Calculated properties

PBEsol gives Al<sub>3</sub>In<sub>2</sub>PAs<sub>4</sub> (space group R3m) a calculated max. energy gap near E<sub>F</sub> of 0.576 eV and a calculated highest occupied to lowest unoccupied eigenvalue gap of 0.576 eV.

PBEsol predicts that Heusler AlCo<sub>2</sub>Nb (110) (6.3 Å thick film) has a net spin moment of 0.0 μB per atom.

rVV10 predicts that a 2D sheet of VHf<sub>2</sub>S<sub>3</sub>Se<sub>3</sub> (space group Cm) (2 layers thick) has a mean nearest-neighbor separation of 2.528 Å, a separation of the outermost nuclei along the surface normal of 9.262 Å and an average layer-to-layer distance of 5.992 Å.

MGGAC gives AlAg<sub>2</sub> (001) (space group C2/c) (4.6 Å thick film) a work function of 4.6 eV.

PBEsol gives As substituting for Se (site 4 of 4) in Mg3Pb4S3Se4 (space group Cm) (1 in 12) an energy of substitution of 1.7 eV.

PBEsol predicts that a neutral La vacancy in La2MnRh4Ge3 (space group P-4m2) (30-atom cell) (remark: not the ground state) has a mean density of states in a window of roughly ±0.4 eV centred on E<sub>F</sub> of 0.619 states/eV per atom, a near-E<sub>F</sub> spin polarization of -8.04 %, a total spin magnetic moment of the cell of 11.11 μ_B and a maximum site-projected spin moment of 3.521 μ_B.

HSE06 gives HgPb<sub>2</sub>O<sub>2</sub>Cl<sub>2</sub> (space group C2/m) a calculated direct gap E<sub>g</sub>,dir of 3.356 eV.

r2SCAN+SOC gives Na<sub>2</sub>K<sub>3</sub>I<sub>5</sub> (010) (space group Immm) (10.3 Å thick film) (remark: doubtful: it includes the strain energy of another functional's geometry) a γ<sub>surf</sub> of 0.1 J/m^2.

HISS predicts that the (11-20) surface of RuNi3Cu2 (space group P3m1) (6.3 Å film) has a net spin moment of 0.7 μB per atom.

PBEsol gives Ga<sub>2</sub>CaSiN<sub>4</sub> (100) (space group I-42m) (4.9 Å thick film) a γ<sub>surf</sub> of 2.0 J/m^2.

LDA gives germanium on the aluminum site (Ge<sub>Al</sub>) in AlCuSSe (space group I2<sub>1</sub>2<sub>1</sub>2<sub>1</sub>) (1 in every 8 substituted) (remark: doubtful: it includes the strain energy of another functional's geometry) an energy of substitution of 2.6 eV.

HSE06 gives a neutral rhodium-on-palladium antisite (Rh<sub>Pd</sub>) in Pd<sub>3</sub>Rh (space group Pm-3m) (32-atom supercell, Rh-rich conditions) (remark: doubtful: it includes the strain energy of another functional's geometry) a formation energy E<sub>f</sub> of 0.3 eV.

PBEsol predicts that Zr$_6$MoAg (100) (space group C2/m) (11.6 Å slab) has a mean density of states in a window of roughly ±0.2 eV centred on E<sub>F</sub> of 1.052 states/eV per atom.

HSE06 predicts that lutetium on the scandium site (Lu<sub>Sc</sub>) (site 1 of 2) in In<sub>3</sub>Sc<sub>4</sub>N<sub>7</sub> (space group R3) (x_Lu = 6.25%) has a calculated max. energy gap near E<sub>F</sub> of 3.012 eV and a calculated highest occupied to lowest unoccupied eigenvalue gap of 3.012 eV.

r2SCAN predicts that the neutral magnesium vacancy (V<sub>Mg</sub>) in AlGa<sub>2</sub>LaMg (space group I-4m2) (cell size N<sub>atoms</sub> = 25) has an average displacement of first-nearest-neighbor atoms away from the defect site of -0.320 Å and a largest host-atom relaxation distance of 0.324 Å.

N12-SX predicts that a neutral hydrogen interstitial defect (H<sub>i</sub>) in CaF<sub>2</sub> (space group P-62m) (cell size N<sub>atoms</sub> = 27) has a calculated highest occupied to lowest unoccupied eigenvalue gap of 3.492 eV, a total spin magnetic moment of the cell of 1 μ_B and a maximum site-projected spin moment of 0.317 μ_B.